Calculated properties

| Compound | Space group | System | Theory | Result |
|---|---|---|---|---|
| CsLaO$_6$Ta$_2$ | Fm$\bar{3}$m, #225 | - | LDA | N(E) within ~0.2 eV of E$_F$ 0.303 states/eV per atom |
| NiPdZn$_{10}$ | Imm2, #44 | +2.25% uniaxial strain along [010] | PBEsol | volume per atom 13.4 Å³/atom |